r²SCAN run on ZB gallium arsenide, Fe_i center, charge state 0, 2 unpaired spins finished: Fe–Ga distance to the 4 nearest Ga neighbors = 2.50 Å, k_stretch(Fe–Ga) for the 4 nearest Ga atoms = 2.7 eV/Å², Fe–As distance to the 6 nearest As neighbors = 2.86 Å, k_stretch(Fe–As) for the 6 nearest As atoms = 0.9 eV/Å²